Hg3(SeO4)(TeO3)2 (P21) | r2SCAN+rVV10 | hole DOS effective mass 4.4 m0 | 300 K effective density of valence-band states NV 2.3e+20 cm^-3 | energy separation between the two highest valence bands 0.01 eV
ScCo5P3 (Pnma) | DFT (r2SCAN) (remark: metallic, and in good metals electrons carry most of the heat) | Pugh ratio (K/G) 1.78 | longitudinal wave speed cL 7.35 km/s | transverse acoustic velocity 4.16 km/s | mean sound velocity vm 4.63 km/s | ΘD 611 K | minimum lattice thermal conductivity κ_min 1.7 W/m·K
GaTeBr (Cmc21) | r2SCAN+rVV10 | CBM effective mass 0.46 m0
La4GeBi2Se (P2/m) | r2SCAN+rVV10 | solar absorptivity of the opaque material 62 % | daylight transmittance of a 10 nm film 44 % | width of the hyperbolic region 0.00 eV | average interband dielectric loss factor ε″ over the 800–2500 nm band 14
Nb13Ru3 (Amm2) | DFT (r2SCAN) | 4d orbital population per Nb atom (occupied states) 4.2 | DOS-weighted average of E − EF over occupied Nb 4d states -2.01 eV | 4d orbital population per Ru atom (occupied states) 7.2 | DOS-weighted average of E − EF over occupied Ru 4d states -2.78 eV
MnNiSb4 (P2/m) | DFT (r2SCAN) | Ni NQCC (absolute value) 1.78 MHz | highest NQR transition frequency for Ni 0.955 MHz
YZn3 (Cmcm) | DFT (r2SCAN) | imaginary dielectric function ε2 (interband only) at 3 eV 10 | imaginary dielectric function ε2 (interband only) at 5 eV 7.2
Sr2RhZn3Ga4 (P-4m2) | DFT (r2SCAN) | Re εr at 633 nm wavelength -15 | dielectric loss factor ε″ at 633 nm wavelength 14